1. wurtzite ZnO (0001) slab model (space group P63mc, 7 cation layers, no substrate), 2×2 cell, with 2 × (OH⁻ added on the positive face and H⁺ added on the negative face), doped with 2 N for O and 1 O vacancy per 36 Å² cell, dopants in the outermost cation layer at the polarization's positive face: one-shot HSE06 on r2SCAN+rVV10 orbitals and geometries (remark: not checked against measurements) E$_{sol}$ (NH$_3$ in, H$_2$O out) 1.054 eV per N
2. a free-standing (110) film of 6 cation layers cut from rutile (P42/mnm) TiO2, 2×1 cell, bare, doped with 1 N for O and 1 F for O per 38 Å² cell, dopants in the second cation layer: r2SCAN on r2SCAN+rVV10 geometries (remark: not checked against measurements) N solution energy with HF and NH$_3$ as sources and H$_2$O as sink 1.601 eV per N, ΔE$_{vac}$(doped) − ΔE$_{vac}$(undoped) with ΔE$_{vac}$ taken as dopant-side face minus far face 0.00 eV